Simulation summary

amorphous In-Ga-Zn oxide (In:Ga:Zn = 1:4:1), O atom (bonded to 1 In and 2 Ga; 3.29 Å from the defect) at an O vacancy holding one H (charge -1; as H on metal; the missing O was bonded to 2 Ga and 1 Zn; nearest metals Ga at 1.5 Å, Ga at 1.5 Å, Zn at 2.1 Å, Zn at 3.5 Å and Zn at 3.6 Å) / r2SCAN (remark: such values missed their lab check; a learned potential made the glass; metals trap two of the electrons, and in HSE06 such forms are almost never as stable as charge +1) / ¹⁷O QCC (C_Q): 5.64 MHz / η<sub>Q</sub>: 0.48
8-formula-unit SrTiO<sub>3</sub> perovskite supercell with 2 Ba substituted for Sr and 2 Hf for Ti, a single unstressed quasirandom cell of Cc symmetry, pseudocubic lattice parameters a ≤ b ≤ c / LDA (remark: not checked against measurements) / a-axis length: 3.926 Å / b: 3.926 Å / length of lattice vector c: 3.937 Å / V<sub>f</sub>.u.: 60.67 Å3 / mean interoctahedral B–X–B bond angle: 167.5 degrees / greatest deviation of any interaxial angle from 90°: 0.2 degrees
Ge at the (11-24)[1-100] symmetric tilt grain boundary of hcp Ru, Ru substitutional site, 1.2 Å off the boundary plane, 1 solute/0.65 nm² / r2SCAN (remark: this method missed its lab check) / segregation energy from substitutional solution in bulk ruthenium (negative when the solute is bound): -1.04 eV
indium gallium oxide (amorphous, 1 In per 5 Ga), Ga atom (bonded to 4 O; to 5 O without the defect; 3.90 Å from the defect) at an O vacancy (charge +2; the missing O was bonded to 3 Ga; nearest metals Ga at 1.9 Å, Ga at 2.2 Å, Ga at 2.8 Å, Ga at 3.0 Å and Ga at 3.3 Å) / r2SCAN (remark: such values missed their lab check; a learned potential made the glass; includes a lasting rearrangement of the glass) / gallium-71 quadrupolar coupling C_Q: 19.3 MHz / η<sub>Q</sub>: 0.16
Se-for-anion substituted Pca21 HfO<sub>2</sub>, 6.25% of the anion sites, no external stress, supercell composition Hf<sub>32</sub>O<sub>60</sub>Se<sub>4</sub> / r2SCAN+rVV10 (remark: not checked against measurements) / K<sub>VRH</sub>: 205 GPa / shear modulus (Voigt–Reuss–Hill average): 88 GPa
cubic titanium carbide [Fm-3m], single additional Pt atom, occupying a C site after displacing its C atom / r2SCAN / q<sub>Bader</sub>(Pt): -0.86 e / atomic magnetic moment of platinum: 0 μ_B / relaxation volume: 23.4 Å3 / minimum Pt-C distance: 2.06 Å / minimum Pt-Ti distance: 2.39 Å
indium zinc oxide (amorphous, 1 In per 1 Zn), O atom (of a hydroxyl; neighbours Zn at 2.08 Å (which has 4 O), In at 2.25 Å (5 O), In at 2.39 Å (6 O); H at 1.002 Å; 1.0 Å from the defect) at interstitial H (charge -1; as a hydroxyl; nearest metals In at 2.6 Å, Zn at 2.6 Å, In at 2.6 Å, In at 2.9 Å and Zn at 2.9 Å) / LAK on r2SCAN geometries (remark: such values missed their lab check; a learned potential made the glass; metals trap two of the electrons, and in HSE06 such forms are almost never as stable as charge +1; includes a lasting rearrangement of the glass) / ¹⁷O QCC (C_Q): -4.45 MHz / η<sub>Q</sub>: 0.59
gaseous CrO2Cl(NH2), name: amidochlorodioxochromium / binary-encounter-Bethe (BEB) theory on G0W0 levels//ωB97X-D3(BJ) (remark: not checked against measurements) / Maxwellian electron-impact ionization rate coefficient at T<sub>e</sub> = 2 eV: 1.8e-16 m³/s / Maxwellian electron-impact ionization rate coefficient at T<sub>e</sub> = 3 eV: 1.8e-15 m³/s / Maxwellian electron-impact ionization rate coefficient at T<sub>e</sub> = 5 eV: 1.3e-14 m³/s / Maxwellian electron-impact ionization rate coefficient at T<sub>e</sub> = 10 eV: 7.6e-14 m³/s
amorphous Si3N4 with 4.3 F and 4.3 NH per nm², etch step (*N)3SiF + CF4(g) → (*N)2SiF2 + *N(CF3) (CF4 breaking the Si-N back bond), at the Si that starts bonded to F at 1.58, N at 1.73, N at 1.77 and N at 1.80 Å, whose 1.73 Å bond breaks, 1.16 nm² cell / HSE06-D3(BJ)//r2SCAN+rVV10 (remark: a structure isn't fully relaxed; its electronic state is in doubt; one patch of a glass that a learned potential made; one site of one small amorphous model; the surface is metastable, as it has a lower form) / calculated E<sub>gap</sub> (thin slab, incl. surface states, TS): 1.13 eV
CH2C(O)CHCO adsorbed on Pt(111) / optB88-vdW//rev-vdW-DF2 (remark: the same calculation in rev-vdW-DF2 missed its lab check) / energy of formation from CH<sub>4</sub>(g), H<sub>2</sub>O(g) and H<sub>2</sub>(g): 4.66 eV
sulfur on the arsenic site near the Al<sub>2</sub>O<sub>3</sub>/In<sub>0.5</sub>Ga<sub>0.5</sub>As(001) interface (As-terminated In<sub>0.5</sub>Ga<sub>0.5</sub>As), in the In<sub>0.5</sub>Ga<sub>0.5</sub>As, 4.0 Å away from interface 1 with Al<sub>2</sub>O<sub>3</sub>, top (001) face, arsenic termination / r2SCAN (remark: one site in one model; one charge is only metastable; the same calculation in HSE06 missed its lab check) / +1/0 CTL relative to the In<sub>0.5</sub>Ga<sub>0.5</sub>As VBM: 0.71 eV / +1/-1 CTL relative to the In<sub>0.5</sub>Ga<sub>0.5</sub>As VBM: 0.74 eV / 0/-1 CTL relative to the In<sub>0.5</sub>Ga<sub>0.5</sub>As VBM: 0.77 eV
4H-silicon carbide, As–Ga defect pair (As<sub>Si</sub>–Ga<sub>Si</sub>), 4H, q = 0, Si site with 4 C at 1.88–1.89 Å and Si site with 4 C at 1.89–1.90 Å / r2SCAN (remark: such values missed their lab check) / C 1s E<sub>B</sub>(defective) − E<sub>B</sub>(pristine) in the initial-state picture for an atom 1.2 Å from the defect centre: 0.36 eV / initial-state C 1s core-level binding energy shift relative to the pristine crystal, averaged over 2 atoms at 2.5 Å from the defect center (lower value of 2 inequivalent site types at that distance): -0.51 eV / initial-state C 1s core-level binding energy shift relative to the pristine crystal, averaged over 2 atoms at 2.5 Å from the defect center (higher value of 2 inequivalent site types at that distance): 0.85 eV / Si 2p E<sub>B</sub>(defective) − E<sub>B</sub>(pristine) in the initial-state picture for an atom 2.7 Å from the defect centre: -0.06 eV / C 1s E<sub>B</sub>(defective) − E<sub>B</sub>(pristine) in the initial-state picture for an atom 3.3 Å from the defect centre: 0.81 eV / C 1s E<sub>B</sub>(defective) − E<sub>B</sub>(pristine) in the initial-state picture for an atom 3.4 Å from the defect centre: -0.52 eV
polar orthorhombic Hf<sub>0.5</sub>Zr<sub>0.5</sub>O<sub>2</sub> whose cation sites are 6.25% Al and 3.12% Ti, with 1.56% of the O sites vacant to compensate, zero pressure, one Zr<sub>15</sub>Hf<sub>14</sub>Al<sub>2</sub>TiO<sub>63</sub> SQS / LDA / mean static relative permittivity at constant strain: 25.3 / static dielectric constant along the long a axis at fixed strain: 20.4 / ε<sub>22</sub>^S (static): 26.7 / static dielectric constant parallel to the polarization axis c at constant strain: 28.8
gas-phase dissociative ionization e⁻ + Sc(SMe)3 → Sc(SMe)2 + SMe⁺ (rearranged) + 2 e⁻ / B2GP-PLYP-D3(BJ)//ωB97X-D3(BJ) (remark: not checked against measurements) / E<sub>th</sub> (thermochemical, 0 K): 11.83 eV
polar orthorhombic (Pca21) HfO2 with Ca on 3.12% of the cation sites, compensating vacancies on 1.56% of the O sites and uncompensated vacancies on 3.12% of the O sites, stress-free, one quasi-random Hf31CaO61 cell, uniform polarization reversal with the polar and spacer layers swapping roles / LDA (remark: the same calculation in r2SCAN+rVV10 missed its lab check; real films switch at far lower fields) / intrinsic E<sub>c</sub> from the steepest slope of the path (forward): 14.9 MV/cm / homogeneous-switching coercive field from the path's steepest slope, backward: 8.9 MV/cm
Al(CH<sub>3</sub>O)(ads) → Al(ads) + CH<sub>3</sub>O(ads) on Al<sub>3</sub>Ta(110), Al termination / optB88-vdW//rev-vdW-DF2 (remark: the same calculation in rev-vdW-DF2 missed its lab check) / activation barrier relative to the adsorbed reactant: 0.26 eV
a Si dangling bond (backed by three O) near the interface of SiO2 on Si(001) (model 4), 3.3 Å into the amorphous SiO2 from interface 1, total charge 0, reaction: Si• + H2O → Si-OH + H / LC-ωPBE (remark: one path at one site in one model; the bonds that change differ from those named; only one step of a longer route, starting from an intermediate; not checked against measurements) / final-state energy relative to the isolated neutral dangling bond and gas-phase H<sub>2</sub>O: -0.51 eV
reaction of Ta(OH)<sub>3</sub>F<sub>2</sub> with H<sub>2</sub>O to form Ta(OH)<sub>4</sub>F and HF in the gas phase / ωB97X-D3(BJ) / entropy of reaction at 298 K and 1 bar: -17.1 J/(mol K) / ΔZPVE from reactants to products: -2.3 kJ/mol
amorphous In-Ga-Zn oxide (In:Ga:Zn = 10:1:1), O atom (bonded to 2 In, 1 Ga and 1 Zn; 3.87 Å from the defect) at interstitial H (charge -1; as a hydroxyl; nearest metals In at 2.4 Å, In at 2.7 Å, In at 2.8 Å, Ga at 2.9 Å and In at 3.4 Å) / r2SCAN (remark: not checked against measurements; a learned potential made the glass; the structure isn't a minimum in HSE06; it may ionize in a larger cell; metals trap two of the electrons, and in HSE06 such forms are almost never as stable as charge +1; includes a lasting rearrangement of the glass; without the cell's charged background, about 0.2 eV higher per unit of positive charge; with the core hole its sign may differ) / initial-state chemical shift of the O 1s binding energy from its mean in the defect-free film: 0.44 eV / initial-state chemical shift of the O 1s XPS binding energy from the same atom's defect-free value: 0.00 eV
bulk Y2O3 [Ia-3], etch reaction 1/2 Y2O3(s) + 3 CH3COOH(g) → Y(CH3COO)3(g) + 1.5 H2O(g) / HSE06-D3(BJ)//r2SCAN+rVV10 (remark: only r2SCAN+rVV10 has a lab check's verdict) / overall reaction energy per atom removed: 0.54 eV
one F atom replacing one O atom in amorphous In-Ga-Zn oxide (In:Ga:Zn atomic ratio 4:2:3), O site originally coordinated by Ga (1.83 Å), Zn (2.03 Å) and In (2.18 Å) / HSE06 (remark: a learned potential made the glass; not checked against measurements; one site in one model) / Fermi level, counted upwards from the conduction band minimum, at which the ion takes two electrons and parts into a neutral O vacancy and a distant ion (charge +1): 0.80 eV
Hf<sub>0.5</sub>Zr<sub>0.5</sub>O<sub>2</sub>:(Y,W) in the polar Pca2₁ phase, on 12.5% and 6.25% of cation sites respectively, fully relaxed, one Hf<sub>13</sub>Zr<sub>13</sub>Y<sub>4</sub>W<sub>2</sub>O<sub>64</sub> SQS, uniform shift-across (SA) switching path through Pbcm, O passing through the cation planes / r2SCAN+rVV10 (remark: this method missed its lab check; real films switch at far lower fields) / intrinsic E<sub>c</sub> from the steepest slope of the path (forward): 17.6 MV/cm / homogeneous-switching coercive field from the path's steepest slope, backward: 19.7 MV/cm
clean niobium (110) surface, ordered monolayer of the thiol C10H5F17S (R-SH → RS* + ½ H2, R = 1H,1H,2H,2H-perfluorodecyl) / optB88-vdW on rev-vdW-DF2 geometries (remark: this kind of calculation missed its lab check) / coverage Γ of lowest E per molecule (tested at 2.61, 3.26 and 3.72): 3.26 molecules/nm²
wurtzite ZnO [P63mc], Sr on Zn's site, neutral, 1e20 defects/cm³ / r2SCAN + T-matrix and Boltzmann transport (remark: this method missed its lab check) / κ<sub>L</sub> (⊥ c, 300 K): 28.8 W/(m K) / lattice contribution to the thermal conductivity in the c direction at 300 K: 31.5 W/(m K)
diamond cubic silicon, Pt–Sb defect pair (Pt<sub>Si</sub>–Sb<sub>Si</sub>), total magnetization (μB): 1 for q = 0, 0 for q = -1 / DD-r2SCAN (remark: the spin is unsure; the carrier changes its orbital on the way; such barriers missed their lab check, and real ones can be far lower) / Marcus barrier for electron capture in charge state 0: 0.00 eV / Marcus hole-capture barrier, q = -1: 0.81 eV
ZnTe (F-43m) with a substitutional indium concentration of 1.1×10²¹ cm⁻³ (6.25% of the zinc sublattice), periodically repeated neutral impurity, at the pure host's r2SCAN+rVV10 lattice constants, SOC not included / r2SCAN (remark: not checked against measurements; its carriers are neither clearly free nor bound) / L-valley energy relative to the conduction band minimum in the undoped host: 0.355 eV
hydroxylated monoclinic ZrO<sub>2</sub> (001) surface with 7.5 bridging OH/nm², after uptake of 0.9 HF/nm², A = 1.07 nm² per surface cell / r2SCAN+rVV10 (remark: from a provisional projection) / initial mean ICOHP of intact Zr–O backbonds, surface Zr later bonded to 1 added F: -4.60 eV / final-state average ICOHP of the unbroken back bonds to O of surface Zr atoms having 1 added F neighbours: -3.89 eV
tetragonal (P42/nmc) HfO2 with Sc on 12.5% of the cation sites and Mo on 6.25% of the cation sites, stress-free, one quasi-random Hf26Sc4Mo2O64 cell / r2SCAN+rVV10 (remark: the tetragonal cell is distorted, and is tetragonal only on average) / cell volume per cation: 32.98 Å3
zero-bias junction of FE ZrO<sub>2</sub>(001) (Pca2_1) with Ti-terminated TiN(111) on both sides, 10 cation layers, rock-salt TiN strained to match the film, abrupt interfaces, single domain, polarization referenced to cubic fluorite / PBEsol with a finer k-mesh on r2SCAN+rVV10 geometries (remark: the same calculation in HSE06 missed its lab check; a band edge is near the Fermi level in r2SCAN+rVV10, so carriers may spill into the film; electrons in the film probably pin an interface's barrier) / electron barrier height for polarization directed away from the interface: 0.77 eV / electron barrier Φ<sub>e</sub> at the interface with positive bound polarization charge: 0.21 eV / p-type SBH (polarization away from the interface): 3.10 eV / hole injection barrier at the electrode to which the polarization points: 3.65 eV
zincblende aluminum arsenide [F-43m], O–O defect pair (O<sub>As</sub>–O<sub>As</sub>), defect charge of +2 / r2SCAN (remark: such values missed their lab check; one k-point can split like atoms by about 0.3 eV) / average change in arsenic 3d binding energy from its perfect-crystal value for 2 atoms 3.1 Å from the defect center (initial-state approximation): 0.45 eV / average change in arsenic 3d binding energy from its perfect-crystal value for 2 atoms 3.5 Å from the defect center (initial-state approximation): 0.69 eV / average change in arsenic 3d binding energy from its perfect-crystal value for 3 atoms 4.3 Å from the defect center (initial-state approximation): 0.52 eV
zinc-blende SiGe [F-43m], P on Ge's site next to interstitial O, an ordered alloy, charge +1, Cs symmetry, local vibrational mode: the 6th highest of 7, in a phonon gap / r2SCAN / fraction of the mode's kinetic energy localized on the defect's P atom: 0.21 / squared amplitude of the normalised mass-weighted eigenvector on a nearby Ge atom (highest value among 4 such atoms): 0.10 / mode kinetic energy fraction on the 2nd-largest contributor of 4 nearby Ge atoms: 0.10 / squared amplitude of the normalized mass-weighted eigenvector on a Si atom 1.60 Å from the defect O: 0.08 / squared amplitude of the normalized mass-weighted eigenvector on a Si atom 2.29 Å from the defect P: 0.08 / squared amplitude of the normalized mass-weighted eigenvector on a Ge atom 1.80 Å from the defect O: 0.07
bare α-Al2O3(0001), surface Al atom (bonded to 3 O, and to Cl of the adsorbate; 0.3 Å above the adsorbate-free surface's top heavy atom) beside intact adsorbed WOCl4, coverage 0.73 per nm² / r2SCAN ΔSCF on r2SCAN+rVV10 geometries (remark: its lab check passed, but had no case like this; partly dissociated, with a bond stretched by over 18%; its calibration, in a metal, may not carry over; at best metastable, as a reacted form is lower; a bond of the surface opens) / Al 2p3/2 BE (vs. E<sub>vac</sub> of the adsorbate-free surface, one-point calibration to experiment): 78.86 eV